Computed values

compound & space group & functional & universal anisotropy factor A_U \\
\hline
Sc4Au3Ge & R-3m & r2SCAN & 1.3 \\
Ba2Zn3Si4 & C2/m, No. 12 & r2SCAN & 0.45 \\
Sc2AgS & Cmcm, No. 63 & r2SCAN & 1.1 \\
Ag2InF6 & P21/c, No. 14 & r2SCAN & 6.2 \\
Zr4AuC2Sb & P-6m2, No. 187 & r2SCAN & 0.20 \\
V5W2Mo & I4/mmm, No. 139 & r2SCAN & 1.7 \\
Sc4CoAl & F-43m, No. 216 & r2SCAN & 0.03 \\